{"formula": "wurtzite GaN", "sg": "P63mc", "case": "F on N's site next to P on N's site, charge +2, Cs symmetry, local vibrational mode: the 2nd highest of 4, in a phonon gap", "xc": "r2SCAN meta-GGA", "remark": "its lab check passed, but had no case like this; less sure, as it changed much in a smaller cell", "change in harmonic vibrational wavenumber on ¹⁵N labelling of a neighbouring ¹⁴N atom [cm-1]": -6.0}
{"formula": "vapor-phase ligand metathesis of IrCl(CO)3 with SiH(CH3)3 giving IrH(CO)3 and SiCl(CH3)3", "xc": "PBE0-D3(BJ)//ωB97X-D3(BJ)", "remark": "not checked against measurements", "ΔrH(298 K) [kJ mol⁻¹]": -47.6}
{"formula": "amorphous mixed oxide of indium, gallium and zinc in the atomic proportions 3:1:1", "case": "O atom (bonded to 1 In, 1 Ga and 1 Zn; 3.70 Å from the defect) at an O vacancy with one H 2.9 Å away (charge -1; as H on metal; the missing O was bonded to 2 In, 1 Ga and 1 Zn; the metals nearest to the vacant site are Ga at 1.4 Å, In at 2.0 Å, In at 2.2 Å, Zn at 2.4 Å and Ga at 3.2 Å)", "xc": "r2SCAN meta-GGA", "remark": "such values missed their lab check; a learned potential made the glass; the structure isn't a minimum in HSE06; it may ionize in a larger cell; metals trap two of the electrons, and in HSE06 such forms are almost never as stable as charge +1", "C_Q(¹⁷O) [MHz]": 5.36, "asymmetry parameter of the nuclear quadrupole interaction": 0.42}
{"formula": "amorphous mixed oxide of indium, gallium and zinc in the atomic proportions 4:2:3", "case": "O atom (bonded to 1 In, 1 Ga and 1 Zn; 3.85 Å from the defect) at an O vacancy holding one H (charge -1; as H on metal; the missing O was bonded to 1 In, 1 Ga and 2 Zn; nearest metals Ga at 1.7 Å, Zn at 1.9 Å, Zn at 1.9 Å, In at 2.6 Å and Ga at 3.2 Å)", "xc": "LAK on r2SCAN geometries", "remark": "such values missed their lab check; a learned potential made the glass; metals trap two of the electrons, and in HSE06 such forms are almost never as stable as charge +1", "C_Q(¹⁷O) [MHz]": 3.80}